First-principles data

bare Mo(110), reaction Zr(NMe2)4 → Zr(NMe2)3* + NMe2* (Zr(NMe2)4 = tetrakis(dimethylamido)zirconium), 1.12 nm² cell by rev-vdW-DF2//r2SCAN+rVV10 (remark: r2SCAN+rVV10 missed its lab check on barriers; a higher saddle may lie on the way; crowded by its periodic images) -> energy barrier with respect to the adsorbed state 0.45 eV
interstitial H2O (molecular or as 2 OH) in amorphous InGaZnO<sub>4</sub> quenched at 270 K/ps, at a site beside a void where it rests at charge 0 as two hydroxyls, with O bonded to Ga at 1.97 Å, In at 2.31 Å, In at 2.33 Å, and O bonded to Ga at 1.94 Å, In at 2.22 Å, Fermi level at the conduction band minimum, against water vapour by r2SCAN meta-GGA (remark: a learned potential made the glass; not checked against measurements, and a related check on crystals missed; without dispersion; one site in one model) -> formation energy in charge state 0 -1.31 eV
gas-phase reaction Sn(OH)3 → Sn(OH)2 + OH by a collision-limit estimate on ωB97M(2)//PBE0-D3(BJ) (remark: not checked against measurements) -> log10 of the upper limit to the high-pressure-limit rate constant (s⁻¹) at 200 °C -2.8, log10 of the upper limit to the high-pressure-limit rate constant (s⁻¹) at 300 °C 0.6, log10 of the upper limit to the high-pressure-limit rate constant (s⁻¹) at 400 °C 2.9
ScAl (Pm-3m), off-center Cl on Al's site by GGA-PBEsol (remark: not checked against measurements) -> formation energy relative to the most stable Cl site in the extreme Sc-rich limit, where a native defect has zero formation energy 0.00 eV, formation energy relative to the most stable Cl site in the extreme Al-rich limit, where a native defect has zero formation energy 0.03 eV, defect formation energy relative to the lowest-energy Cl site, with chemical potentials halfway between their extremes 0.00 eV
C/Ru(0001) at 0.25 ML coverage by GGA-PBEsol (remark: the added element's arrangement is assumed) -> electron work function 5.54 eV
amorphous Y<sub>2</sub>Si<sub>2</sub>O<sub>7</sub> network, reaction Si-O + H2O → Si-OH + H-O of one molecule with one Si-O bond, one typical bond, r(Si–O) = 1.64 Å, CN(attacked Si) = 4 O, CN(leaving O) = 1 Si + 2 Y, θ at O = 97°, 124° relative to the bond by r2SCAN+rVV10 (remark: a learned potential made the glass; the highest of 2 saddles; a higher saddle may lie on the way) -> calculated zone-center band gap of the transition-state supercell 4.56 eV
amorphous MoO<sub>3</sub> slab with a surface OH density of 4.1 per nm², modeling the native oxide on molybdenum, reaction butanal → butanal* (bound by its C and its O), 1.46 nm² periodic slab, gas held at 10 Pa by transition-state theory on r2SCAN+rVV10 (remark: this method missed its lab check on sticking probabilities; a lower path may exist; one patch of a glass that a learned potential made; the product can fall back, so it assumes a further step that takes 1 s; with estimated vibrations) -> log10 of the net rate per site in s⁻¹ at 150 °C, for this reaction in the absence of competing ones -8.0, log10 of the net rate per site in s⁻¹ at 250 °C, for this reaction in the absence of competing ones -9.3, log10 of the net rate per site in s⁻¹ at 350 °C, for this reaction in the absence of competing ones -10.1, log10 of the net rate per site in s⁻¹ at 450 °C, for this reaction in the absence of competing ones -10.7
otherwise clean Si(001)-2×1 with its in-plane lattice constant strained by +1.5%, reaction H* + H* → H2(g) (recombinative desorption) at neighbouring atoms of two dimers in one row (Si-H and Si-H), 2.44 nm² surface cell by r2SCAN+rVV10 (remark: this method missed its lab check on barriers; a bare dimer is flat rather than buckled in some state; on this stretched face a flat dimer may be lower) -> reaction barrier 2.26 eV, backward barrier from the adsorbed products 0.17 eV
monoclinic HfO<sub>2</sub> (P2<sub>1</sub>/c), Rh<sub>Hf</sub>, spin-polarized, total moment 0 μB at charge state -1 and 1 μB at charge state -2 by DD-r2SCAN (remark: such values missed their lab check) -> photoluminescence linewidth at 0 K for recombination of a conduction-band electron with the defect in charge state -1 0.50 eV
layered hexagonal (held flat) AlN with Mg on 16.7% of the cation sites and Ta on 8.33% of the cation sites, clamped to the wurtzite phase's (0001) plane at +1% biaxial strain, one quasi-random Al36Mg8Ta4N48 cell by GGA-PBEsol (remark: the same calculation in HSE06 missed its lab check) -> calculated E<sub>gap</sub> (counting any defect levels) 0.53 eV
H–Si bond scission in adsorbed SiH to give adatoms on fluorine-precovered Ir(211) (14.6 F atoms/nm²), surface cell area 1.09 nm² by optB88-vdW//rev-vdW-DF2 (remark: the same calculation in rev-vdW-DF2 missed its lab check on clean surfaces' barriers; the layer has a lower arrangement that the search missed; the layer rearranges into a higher form than its reference, and a lower one may exist; a reactant or product has no intact minimum) -> ΔΔE_TS (covered − clean, each vs. gas phase) 2.58 eV
gaseous 4-methylamino-3-penten-2-one (Hacnac), C atom (bonded to O and 2 C), isolated-molecule calculation by r2SCAN+rVV10 -> bond distance R(C–O) 1.25 angstrom, shortest C–C bond 1.43 angstrom, longest C–C bond length 1.51 angstrom
gas-phase reaction MoF2 → MoF + F by PBE0-D3(BJ) -> R(Mo-F_LG) in the reactant, LG = leaving group 1.871 angstrom, Wiberg-Mayer bond order to the leaving group (total) 0.79, relaxed force constant of the bond that breaks 399 N/m, Bader charge of the leaving ligand in the reactant -0.68 e, D<sub>e</sub> to unrelaxed fragments 500 kJ mol⁻¹
4H-SiC (P63mc) with B on 2.78% of the Si sites (1.3×10²¹ cm⁻³), periodic array of neutral dopants, site beside 4 C (hexagonal), at the undoped r2SCAN lattice, site symmetry 3m, no spin-orbit coupling by HSE06 on r2SCAN geometries (remark: not checked against measurements; another form is close in energy, and other methods may prefer it) -> v<sub>doped</sub>/v<sub>undoped</sub> (band velocity at the Fermi surface, supercell folding corrected) 1.07, spectral weight retained by the unfolded band at E<sub>F</sub> 89 %, B-projected weight of the band at E<sub>F</sub> 2.1 %, fraction of the band on the replaced host atom prior to doping, at the Fermi surface 0.7 %
Mo segregant at the Ti-terminated Rh(111)/TiN(111) coincidence interface, areal solute density 1/1.00 nm⁻², commensurate 16:13 surface cells, θ = 13.9°, ε(TiN) = -0.4%, -0.4% by GGA-PBEsol (remark: the same calculation in r2SCAN missed its lab check; an idealized interface, with no sites tried inside the TiN; the conductor would break within itself first) -> solute-induced change in the work of separation per solute atom in the Rice-Wang model, solute on the TiN side after fracture (negative = embrittling) 3.05 eV
rutile SnO2 (P42/mnm), Mo on Sn's site, charge +2, no free-carrier scattering, 1e20 defects/cm³, averaged over directions by PBEsol (partly with r2SCAN force constants) + T-matrix and Boltzmann transport (remark: the same calculation in r2SCAN missed its lab check on dopants that give free carriers; the defect's scattering is probably a little low; the change in the bonds probably reaches beyond the atoms calculated) -> κ<sub>ph</sub> at 300 K for a 20 nm phonon-boundary scattering length 8.85 W m⁻¹ K⁻¹, κ<sub>ph</sub> at 300 K for a 100 nm phonon-boundary scattering length 14.9 W m⁻¹ K⁻¹, κ<sub>ph</sub> at 300 K for a 1000 nm phonon-boundary scattering length 21.9 W m⁻¹ K⁻¹
methyl-functionalized amorphous SiO<sub>2</sub> (model of SiOCH) with 2.8 Si-CH<sub>3</sub>/nm² and 1.4 OH/nm², (1-ethyl-1,4-cyclohexadiene)(ethylbenzene)ruthenium adsorbed on a full inhibitor layer of butylphosphonic acid (bound by BuPO3H2 + OH* → PC4H10O3* + H2O; 0.7 per nm²), 1.45 nm² periodic slab, gas held at 10 Pa by transition-state theory on optB88-vdW//r2SCAN+rVV10 (remark: not checked against measurements; one patch of a glass that a learned potential made; the slab may have a lower form; with estimated vibrations) -> log10 θ<sub>eq</sub> of the intact molecule at 250 °C, neglecting reactions -4.4
gaseous c-C4F8, name: octafluorocyclobutane by ωB97M-V//ωB97X-D3(BJ) (remark: probably too low, as the hole spreads too widely) -> vertical IP 12.00 eV
gas-phase dissociative electron attachment e⁻ + BBr3(NCMe) → BBr2(NCMe)⁻ + Br, NCMe: acetonitrile by ωB97M-V//ωB97X-D3(BJ) (remark: not checked against measurements) -> thermodynamic threshold (T = 0 K) 1.15 eV
AlB2-type VB<sub>2</sub> (P6/mmm) by RPBE -> lattice parameter a 3.0118 angstrom, lattice parameter c 3.0479 angstrom [measured: a = 3, c = 3.06 Å (C32)]
elementary step Al(CH<sub>3</sub>)I<sub>2</sub>* → AlI<sub>2</sub>* + CH<sub>3</sub>* on Al-terminated γ-phase TiAl(110) by r2SCAN+rVV10//rev-vdW-DF2 (remark: the same calculation in rev-vdW-DF2 missed its lab check; the slab's lower magnetic state isn't used) -> transition-state energy relative to the adsorbed reactant 0.27 eV, TS energy vs. gas-phase reactant -1.76 eV
the gas-phase reaction Ga(iPr)3 + NH3 → Ga(iPr)2(NH2) + C3H8 by PBE0-D3(BJ) (remark: not checked against measurements; the barrier from the reactants' complex may be much higher) -> ΔH^‡ at 298 K for one step, referenced to isolated reactants 48.7 kJ mol⁻¹, Eyring activation entropy of one step at 298 K and 1 bar, with separated reactants as reference -154 J/(mol K)
wurtzite GaN co-doped with Ca (25% of cation sites) and Ti (25% of cation sites), zero stress, single Ga<sub>24</sub>Ca<sub>12</sub>Ti<sub>12</sub>N<sub>48</sub> SQS, monodomain state by GGA-PBEsol (remark: not checked against measurements) -> piezoelectric coefficient e<sub>33</sub> 1.53 C m⁻², piezoelectric coefficient e<sub>31</sub> -0.47 C m⁻², piezoelectric coefficient e<sub>15</sub> -0.26 C m⁻², e<sub>31</sub>,eff of a substrate-clamped thin film -1.37 C m⁻²
Pnma Rh2Si(010) with one adsorbed O atom per cell, surface cell area 80 Å² by r2SCAN meta-GGA (remark: not checked against measurements; a wider cell would probably scatter more) -> share of surface-reflected electrons that conserve k∥ 0.68, proportion of electrons scattered into another band on reflection 0.53